orthorhombic CGeRu2Tb (Cmcm); DFT-PBEsol; volume: 15.2 Å3/atom
NbV3O10 (P1), at 3 GPa; DFT-PBEsol; volume: 12.1 Å3/atom
tetragonal Pt5Sc4Y (P4/mmm); MACE-MPA-0 (machine-learned potential); bulk modulus B: 127 GPa
Hf3CrN4 (R-3m); DFT-PBEsol; a-axis length: 3.147 Å; cell parameter along the c axis: 29.57 Å; crystallographic density D_x: 12.64 g/cm3; mean distance to the closest neighbouring atom: 2.179 Å